1. Si–H bond cleavage in the silicon cluster model Si(SiH3)3-H by NH2O⁻ in aqueous solution, 3 additional explicit H₂O, etchant at 1 mol L⁻¹, associative reaction path: r2SCAN-D4/SMD//B3LYP-D4 (remark: this method missed its lab check) Gibbs energy of the reactant complex relative to the separated reactants (25 °C) 26.6 kJ/mol, Gibbs energy of the first transition state relative to the separated reactants (Si-O forms, 25 °C) 32.4 kJ/mol, Gibbs energy of the intermediate relative to the separated reactants (adduct, 25 °C) 14.4 kJ/mol, Gibbs energy of the second transition state relative to the separated reactants (Si-H breaks and H transfer, 25 °C) 70.1 kJ/mol, Gibbs energy of the product complex relative to the separated reactants (25 °C) -30.4 kJ/mol
2. reaction of Si(NH2)F2-NHSiH3 (SiN cluster model) with liquid water to break the Si-N bond, 3 additional explicit water molecules, pure water, associative mechanism: DLPNO-CCSD(T)/CBS//B3LYP-D4 plus ωB97M-V/SMD solvation (remark: this method missed its lab check) Gibbs energy of the reactant complex relative to the separated reactants (25 °C) 22.6 kJ/mol, Gibbs energy of the first transition state relative to the separated reactants (Si-O forms, 25 °C) 39.7 kJ/mol, Gibbs energy of the first intermediate relative to the separated reactants (adduct, 25 °C) 27.6 kJ/mol, Gibbs energy of the second transition state relative to the separated reactants (H transfer, 25 °C) 49.9 kJ/mol, Gibbs energy of the second intermediate relative to the separated reactants (adduct, 25 °C) 45.5 kJ/mol, Gibbs energy of the third intermediate relative to the separated reactants (adduct, 25 °C) -32.3 kJ/mol
3. the aqueous cleavage of the Ge-Si bond of GeH2(SiH3)-SiH3 (a cluster model of SiGe) by HF with HCl, 3 further explicit waters, etchant at 1 mol/L, its parts already together, direct path with no adduct: r2SCAN-D4/SMD//B3LYP-D4 (remark: this method missed its lab check) Gibbs energy of the reactant complex relative to the separated reactants (25 °C) 30.8 kJ/mol, Gibbs energy of the transition state relative to the separated reactants (Ge-F forms, Ge-Si breaks and 3 H transfers, 25 °C) 163.7 kJ/mol, Gibbs energy of the product complex relative to the separated reactants (25 °C) 31.3 kJ/mol
4. the aqueous oxidation of the Si-Si bond of Si(AsH2)(SiH3)(OH)-SiH3 (a cluster model of silicon with arsenic) by H2O2, 3 further explicit waters, etchant at 1 mol/L, multistep oxidation: LC-ωPBE-D3(BJ)/SMD//B3LYP-D4 (remark: this method missed its lab check) Gibbs energy of the reactant complex relative to the separated reactants (25 °C) 19.5 kJ/mol, Gibbs energy of the intermediate relative to the separated reactants (adduct, 25 °C) 90.2 kJ/mol, Gibbs energy of the second transition state relative to the separated reactants (Si-O forms, Si-Si breaks, O-O breaks and H transfer, 25 °C) 126.4 kJ/mol, Gibbs energy of the product complex relative to the separated reactants (25 °C) -493.3 kJ/mol